Calculated properties

According to transition-state theory on optB88-vdW//r2SCAN+rVV10, the reaction [C8H18O3P]H* + HfCp(NMe2)3 → [C8H18O3P]Hf(C5H5)(NMe2)2* + HNMe2 (HfCp(NMe2)3 = (cyclopentadienyl)tris(dimethylamido)hafnium) at a full inhibitor layer of octylphosphonic acid (bound by OctPO3H2 → PC8H18O3* + ½ H2; 5.7 per nm²) on clean Ru(0001) (A = 1.57 nm², P = 10 Pa) (remark: not checked against measurements; a lower path may exist; a structure isn't fully relaxed; an inhibitor lifts off the surface, over an unknown barrier; from a constrained structure, not a true saddle; with estimated vibrations) has a base-10 logarithm of the unimolecular rate constant from the adsorbed state in s⁻¹ at 250 °C of -102.5.
At the transition-state theory on optB88-vdW//r2SCAN+rVV10 level, the reaction Hf(MeCp)2Me2 → Hf(MeCp)2Me* + Me* (Hf(MeCp)2Me2 = dimethylbis(methylcyclopentadienyl)hafnium) on bare Mo(110) (1.12 nm² cell, gas at 10 Pa) (remark: r2SCAN+rVV10 missed its lab check on sticking probabilities; from a constrained structure, not a true saddle; the adsorbed molecule has a nearly broken bond; with estimated vibrations) shows a base-10 logarithm of the unimolecular rate constant from the adsorbed state in s⁻¹ at 250 °C of 7.8.
According to transition-state theory on HSE06-D3(BJ)//r2SCAN+rVV10, the reaction O-H* + CoCp(CO)2 → O-Co(CO)2* + CpH (CoCp(CO)2 = dicarbonyl(cyclopentadienyl)cobalt) at a full inhibitor layer of acetic acid (bound by AcOH + OH* → C2H3O2* + H2O; 0.7 per nm²) on SiOCH, modeled as methylated amorphous SiO₂ with 2.8 Si-CH₃ and 1.4 OH per nm² (A = 1.45 nm², P = 10 Pa) (remark: not checked against measurements; one patch of a glass that a learned potential made; the slab may have a lower form; with estimated vibrations) has a base-10 logarithm of the unimolecular rate constant from the adsorbed state in s⁻¹ at 250 °C of -13.7.
At the transition-state theory on ωB97M-V//r2SCAN+rVV10 level, the reaction Hf(NO3)4 → Hf(NO3)3* + NO3* at a full inhibitor layer of acetic acid (bound by AcOH + OH* → C2H3O2* + H2O; 6.7 per nm²), less one molecule per cell, on amorphous HfO2 with 6.7 OH per nm² (1.19 nm² cell, gas at 10 Pa) (remark: not checked against measurements; an unconfirmed saddle; one patch of a glass that a learned potential made; with estimated vibrations) shows a base-10 logarithm of the unimolecular rate constant from the adsorbed state in s⁻¹ at 250 °C of -0.6.
According to transition-state theory on optB88-vdW//r2SCAN+rVV10, the reaction [C4H9S]* + Hf(OtBu)4 → OtBu* + [C4H9S]Hf(OtBu)3 (Hf(OtBu)4 = tetrakis(tert-butoxo)hafnium) at a full inhibitor layer of butanethiol (bound by BuSH → C4H9S* + ½ H2; 6.1 per nm²), less one molecule per cell, on clean W(110) (A = 1.48 nm², P = 10 Pa) (remark: not checked against measurements; from a constrained structure, not a true saddle; the reference layer relaxed to a lower form; with estimated vibrations) has a base-10 logarithm of the unimolecular rate constant from the adsorbed state in s⁻¹ at 250 °C of -71.2.
According to transition-state theory on optB88-vdW//r2SCAN+rVV10, the reaction [C7H7N]H* + Ru(EtCp)2 → [C7H7N]Ru(EtCp)* + EtCpH (Ru(EtCp)2 = bis(ethylcyclopentadienyl)ruthenium) at a full inhibitor layer of p-toluidine (bound by toluidine → C7H8N* + ½ H2; 4.0 per nm²), less one molecule per cell, on clean Cu(111) (A = 1.48 nm², P = 10 Pa) (remark: not checked against measurements; a lower path may exist; a spectator ligand has slipped on or left its metal; with estimated vibrations) has a base-10 logarithm of the unimolecular rate constant from the adsorbed state in s⁻¹ at 250 °C of -6.6.
At the transition-state theory on optB88-vdW//r2SCAN+rVV10 level, the reaction O-H* + MoCl5 → O-MoCl4* + HCl at a full inhibitor layer of pinacolborane (bound by HBpin + H* → BC6H12O2* + H2; 2.7 per nm²), less one molecule per cell, on amorphous Al₂O₃ with 7.2×10¹⁴ OH/cm² (A = 1.11 nm², P = 10 Pa) (remark: not checked against measurements; one patch of a glass that a learned potential made; the slab has a lower form; with estimated vibrations) shows a base-10 logarithm of the unimolecular rate constant from the adsorbed state in s⁻¹ at 400 °C of 4.7.
According to transition-state theory on optB88-vdW//r2SCAN+rVV10, the reaction N-[C6H12BO2]* + Hf(NMe2)4 → N-Hf(NMe2)3* + [C6H12BO2]NMe2 (Hf(NMe2)4 = tetrakis(dimethylamido)hafnium) at a full inhibitor layer of pinacolborane (bound by HBpin + H* → BC6H12O2* + H2; 1.7 per nm²) on a-Si₃N₄ slab terminated by NH₂ (4.3 nm⁻²) and NH (4.3 nm⁻²) (A = 1.16 nm², P = 10 Pa) (remark: not checked against measurements; its edge-sharing tetrahedra may be unusually reactive; one patch of a glass that a learned potential made; the slab has a lower form; with estimated vibrations) has a base-10 logarithm of the unimolecular rate constant from the adsorbed state in s⁻¹ at 250 °C of -13.6.
At the transition-state theory on optB88-vdW//r2SCAN+rVV10 level, the reaction [C2H3O2]* + MoF6 → F* + [C2H3O2]MoF5* at a full inhibitor layer of acetic acid (bound by AcOH → C2H3O2* + ½ H2; 5.6 per nm²) on pristine TiN(100) (A = 1.78 nm², P = 10 Pa) (remark: not checked against measurements; each molecule is taken to wait as the bound ion; from a constrained structure, not a true saddle; its electronic state is in doubt; the adsorbed precursor is ionized, so this holds only at about one per cell; with estimated vibrations) shows a base-10 logarithm of the unimolecular rate constant from the adsorbed state in s⁻¹ at 400 °C of 4.7.
According to transition-state theory on optB88-vdW//r2SCAN+rVV10, the reaction HfCp(OMe)3 → Hf(OMe)3* + C5H5* (HfCp(OMe)3 = (cyclopentadienyl)trimethoxohafnium) on clean C54-TiSi₂(001) (A = 1.57 nm², P = 10 Pa) (remark: r2SCAN+rVV10 missed its lab check on sticking probabilities; a higher saddle may lie on the way; the saddle may be that of another motion; the slab has a lower form; with estimated vibrations) has a base-10 logarithm of the unimolecular rate constant from the adsorbed state in s⁻¹ at 250 °C of 9.5.